Simulation summary

- RuTaTi$_{2}$ [Fm$\bar{3}$m]: PBE theoretical E$_{g}$ 0.0 eV
- ordered Cs$_{2}$Te$_{0.5}$S$_{2.5}$ [Pmn2$_{1}$]: HSE06 theoretical E$_{g}$ 2.1 eV